Calculated properties

compound & symmetry & system & theory & ΔE$_{f}$ [eV atom⁻¹] & expt. \\
\hline
Hg2ZnS3 & P212121 & - & r2SCAN+rVV10 & -0.4 & - \\
Co$_{2}$Ni$_{6}$Cu$_{2}$H$_{5}$ & P$\bar{3}$m1, No. 164 & - & r2SCAN & 0.0 & - \\
NiCu3 & R-3m & - & r2SCAN & 0.0 & - \\
Pb$_{2}$TiO$_{6}$ & Pbcn, No. 60 & - & r2SCAN+rVV10 & -1.8 & - \\
NaCaCo$_{2}$N$_{2}$ & P4$_{2}$/nnm, No. 134 & - & r2SCAN & -0.4 & - \\
Y$_{3}$ScSi$_{3}$ & P6$_{3}$/mcm, No. 193 & - & r2SCAN & -0.7 & - \\
Sr$_{2}$YBiSe$_{5}$ & P$\bar{1}$, No. 2 & - & r2SCAN & -1.8 & - \\
Sr2MoOS3 & P1 & - & r2SCAN & -2.0 & - \\
Ni$_{3}$In$_{2}$Bi$_{5}$ & C2/m, No. 12 & - & r2SCAN+rVV10 & -0.1 & - \\
Ti$_{2}$FeCoSi & Cm, No. 8 & - & r2SCAN & -0.5 & - \\
TaTe$_{2}$ & C2/m, No. 12 & spin polarization neglected & r2SCAN+rVV10 & -0.4 & - \\
IrV$_{2}$O$_{6}$ & P4$_{2}$/mnm, No. 136 & - & r2SCAN+U & -2.0 & - \\
AuNbSe$_{4}$ & C2/m, No. 12 & - & r2SCAN+rVV10 & -0.5 & - \\
GdMoO$_{5}$ & P2$_{1}$/c, No. 14 & - & r2SCAN & -2.6 & - \\
NbSe & C2/m, No. 12 & - & r2SCAN+rVV10 & -0.9 & - \\
SrMo$_{2}$SnAs$_{6}$ & P$\bar{3}$m1, No. 164 & - & r2SCAN & -0.2 & - \\
BeAl$_{2}$Sn$_{2}$N$_{4}$ & Pmc2$_{1}$, No. 26 & - & r2SCAN+rVV10 & -0.9 & - \\
YHf$_{3}$N$_{5}$ & C2/m, No. 12 & - & r2SCAN & -1.9 & - \\
ScHfSi & I4/mmm, No. 139 & - & r2SCAN & -0.6 & - \\
ScIrSbTe$_{5}$ & P1, No. 1 & - & r2SCAN+rVV10 & -0.5 & - \\
AsBrSn$_{2}$ & R$\bar{3}$m & spin polarization neglected & r2SCAN+rVV10 & -0.3 & - \\
MoTcBr$_{7}$ & P$\bar{1}$, No. 2 & - & r2SCAN+rVV10 & -0.7 & - \\
BiPa$_{2}$S$_{6}$ & P$\bar{6}$2m, No. 189 & spin polarization neglected & r2SCAN+rVV10 & -1.4 & - \\
Mg$_{2}$RuO$_{4}$ & P4$_{1}$22, No. 91 & - & r2SCAN & -2.2 & - \\
Mg$_{5}$P$_{2}$Te$_{2}$ & P$\bar{4}$m2, No. 115 & - & r2SCAN+rVV10 & -0.8 & - \\
Ti$_{3}$Mn$_{2}$Si$_{3}$ & P6$_{3}$/mcm, No. 193 & - & r2SCAN & -0.7 & - \\
KVO$_{3}$ & Pbcm, No. 57 & - & r2SCAN+rVV10 & -2.6 & formation enthalpy -1170 kJ/mol (orthorhombic) \\
WCuSi & Pbcm & - & r2SCAN & -0.1 & - \\
Ni$_{2}$Pd$_{2}$H & P4/mmm, No. 123 & - & PBEsol & 0.0 & - \\
Co$_{4}$Pd$_{4}$Zn & I4/mmm, No. 139 & - & r2SCAN & -0.1 & - \\
CuPd$_{2}$F$_{6}$ & P2$_{1}$/c, No. 14 & - & r2SCAN & -1.5 & - \\
TiCrB$_{4}$ & P6/mmm, No. 191 & spin polarization neglected & r2SCAN & -0.7 & - \\